First-principles data

At the r2SCAN on r2SCAN+rVV10 geometries level, the adsorbed product of the step SiMe3(NMe2) → SiMe3* + NMe2* on bare α-quartz SiO2(0001), closed by siloxane bridges (coverage 0.70 per nm²) (remark: the product may have lower forms) shows an E_vac(with adsorbate) − E_vac(without adsorbate) of -0.57 eV. According to PBEsol on r2SCAN geometries, a recoiling O atom in HfO2 (monoclinic baddeleyite structure, axes a < b < c, β = 99°, bonded to 3 Hf, 192-atom cell at 0 K, kicked along [0.56 1 0.7], 55° from pointing at a bonded neighbour, on a line that passes 0.8 Å from the O atom 2.7 Å ahead, one trajectory after a recoil of 35.7 eV) (remark: not checked against measurements) has a stored energy of the relaxed damage of 4.76 eV.